First-principles data

A (11-20) slab of ZrCuGa [P-6m2, #187] (10.4 Å film) was studied in r²SCAN+D3(BJ)-ATM, where its calculated band gap equals 0.00 eV. Within DFT (r2SCAN), a (100) slab of AgInBi [Immm, #71] (4.2 Å film) is found to have a surface energy of 0.49 J/m2. Within DFT (r2SCAN), a neutral germanium self-interstitial in Ca2Ir3PdGe4 [P-4m2, #115] (30-atom cell, from the pure elements) is found to have a formation energy of 2.20 eV. A neutral tellurium monovacancy (next to 1 Cr and 3 Cu) in BaCuCrTe3 [P21/m, #11] (24-atom cell, from the pure elements) was studied in PET-OMat-S (machine-learned potential), where its formation energy equals 2.42 eV. Tantalum-site antimony in NaBa3TaO6 [R-3c, #167] (1 in 4) was studied in DFT (PBEsol), where its calculated widest gap near the Fermi level equals 3.575 eV and its calculated gap between filled and empty levels equals 3.575 eV. VB [Pnma, #62] was studied in PBEsol+DMFT, where its calculated band gap equals 0.00 eV. As measured, VB (Cmcm) has a band gap of 0 eV (metallic, no gap). Tantalum-site zirconium (site 2 of 2) in Ta3N5 [Cmcm, #63] (1 in 18) was studied in AM05 (remark: doubtful: it includes the strain energy of another functional's geometry), where its substitution energy equals 0.41 eV. Within hybrid DFT (HSE06), BaSr3Ca4Bi4S2 [Amm2] is found to have an energy of mixing from Sr2Ca2Bi2S and Ba2Ca2Bi2S in the I4/mmm structure of 2.126 meV/atom. Within TPSSh, UPd2S4 [C2/c, #15] is found to have a largest spin moment on one atom of 2.009 μB. Within DFT (PBEsol), a (100) slab of Cs2PbCl2At2 [I4/mmm, #139] (8.5 Å film) is found to have an ionization energy of 5.01 eV. A (010)-oriented film of MoRuNi (about 8 Å thick (on the ordered crystal's own axes), with Cu for the outermost Ni) was studied in HISS, where its calculated band gap equals 0.00 eV. Cd3Zn2Se2Te3 [Imm2] was studied in r²SCAN+rVV10, where its hole mass (harmonic mean over directions) equals 0.236 m_e.